Within HSE06+D3(BJ), monoclinic Mo$_3$SSe$_5$ [Cm] (-0.75% biaxial strain in the (001) plane) is found to have a computed band gap of 1.34 eV.